Compound  Symmetry  Case  Functional  Remark  Result
Ge1 Ir1 Si3 V3  R3  -  PET-OMat-S (machine-learned potential)  -  bulk modulus B0 178 GPa
C1 In1 Mo1 Ta1  P-6m2  -  MS0  -  DOS within ~0.2 eV of EF 0.474 states/eV per atom
Na2 Rb2 S1 Se1  P4mm  -  PET-OMat-S (machine-learned potential)  -  formation enthalpy -0.81 eV/atom
Al4PAs2Sb  I-42m  -  DFT (r2SCAN)  -  formation enthalpy -0.55 eV/atom
Cu2 La1 Si1  R-3m  in the unit cell of LaNi₂Si  hybrid DFT (HSE06)  -  calculated electronic band gap 0.00 eV
CsPbIrH6  P3m1  -  DFT-PBEsol  -  elastic stiffness coefficient c33 26.64 GPa; elastic stiffness coefficient c44 7.29 GPa; Poisson's ratio (Voigt–Reuss–Hill average) 0.277; aggregate compressional wave velocity VP 2.291 km s⁻¹; shear sound speed (polycrystalline) 1.272 km s⁻¹; θD from elastic constants 170.9 K
Cd2 In1 Na1 Se4  I-42m  -  PET-MAD-S 1.6 (machine-learned potential)  -  cell volume per atom 29.6 A^3/atom
Ag2 Ba1 Ni3  P6/mmm  -  MACE-MPA-0 (machine-learned potential)  -  Hill shear modulus 32.37 GPa; aggregate Young's modulus Y (VRH) 85.03 GPa; elastic stiffness coefficient c11 108.0 GPa; elastic stiffness coefficient c12 55.52 GPa; elastic stiffness coefficient c13 52.46 GPa; elastic stiffness coefficient c33 154.6 GPa
Al3 Ga1 N3 P1  Cm  -  PET-MAD-S 1.6 (machine-learned potential)  -  bulk modulus B0 158 GPa
Ga1 La1 Pd1 Sn1  R3m  -  DFT (r2SCAN)  -  (ρλ)_ab 14.77 10⁻¹⁶ Ω m²; c-axis resistivity scaling figure of merit (ρ0λ) 24.75 10⁻¹⁶ Ω m²
AgF  I4/mmm  -  r2SCAN+rVV10  without LO-TO splitting  highest phonon wavenumber at q = 0 (without LO–TO splitting) 261 1/cm
Cd1 Mg3 S1 Se1 Te2  Cm  at a pressure of 4 GPa  DFT (r2SCAN)  -  maximum first-shell bond length around magnesium 2.699 Å; volume change -7.322 %
Co3 Ir3 Ni2 Si4  I-42m  -  WC  doubtful: it includes the strain energy of another functional's geometry  enthalpy of mixing ΔH_mix from the P-4m2 end members Ir₃NiSi₂ and Co₃NiSi₂ 24.84 meV atom⁻¹
Sn2SSe2Te  P3m1  -  DFT (LDA)  doubtful: it relaxed to a cell whose proportions differ from the given one's by over 8%; without LO-TO splitting  highest phonon wavenumber at q = 0 (without LO–TO splitting) 280 1/cm
B1 Co2 Sc1 Si1  Fmm2  -  DFT (r2SCAN)  -  lattice constant a 5.113 Å; b lattice parameter 5.115 Å; unit-cell parameter c 8.871 Å; ρ 5.775 g/cm^3; average distance from each atom to its closest neighbor 2.215 Å; mean separation ⟨d⟩ between boron and its 5 closest neighbors 2.079 Å
Al1 P1 Se1 Te3  P1  -  r2SCANh  -  calculated electronic band gap 1.12 eV
Mg4 S2 Se1 Te1  C2/m  -  DFT (r2SCAN)  -  ⟨d⟩ from the Mg site to its 6 NNs 2.738 Å
Rh1 S1 Sc1  F-43m  -  DFT (LDA)  -  lowest Γ-point phonon frequency excluding acoustic modes (imaginary reported as negative) 203.9 1/cm
TaV2S6  R-3  -  DFT (LDA)  -  total magnetic moment per atom 0.16 μB per atom
Al3 As1 Sb2  Imm2  at a pressure of 6 GPa  DFT-PBEsol  -  cell volume per atom 24.8 A^3/atom
CuIn3N2S2  P-4m2  -  HISS  -  cell volume per atom 17.9 A^3/atom
CaIr2O6  P-31m  -  rSCAN  doubtful: it includes the strain energy of another functional's geometry  formation enthalpy -1.40 eV/atom
Fe1 Ga2 O4  P-3m1  -  PBEsol+DMFT  -  largest long-lived d-shell local moment in the paramagnetic state 3.873 Bohr magnetons; instantaneous d-shell moment (maximum over sites) 3.895 Bohr magnetons
Al1 B1 V1  Cmcm  -  DFT (LDA)  -  calculated electronic band gap 0.00 eV